Simulation summary

r²SCAN predicts that Sc2Zr2N3 (C2/m) has a ħΩ_p of 3.0 eV, a Fermi-surface rms of the electron group velocity of 0.40 ×10⁶ m/s, an electron–phonon coupling-weighted log-average phonon energy ħω_log of 32 meV, an Allen–Dynes root-mean-square phonon frequency ω_2 of 40 meV, a product λ⟨ω²⟩ of electron-phonon coupling strength and mean-square phonon energy of 500 meV² and an energy below which phonons contribute 50% of the EPC constant λ of 30 meV. r²SCAN predicts that CaNiIn2 (Cmcm) has a ħΩ_p of 4.6 eV, a Fermi-surface rms of the electron group velocity of 0.62 ×10⁶ m/s, an electron–phonon coupling-weighted log-average phonon energy ħω_log of 12 meV, an Allen–Dynes root-mean-square phonon frequency ω_2 of 15 meV, a product λ⟨ω²⟩ of electron-phonon coupling strength and mean-square phonon energy of 60 meV² and an energy below which phonons contribute 50% of the EPC constant λ of 13 meV.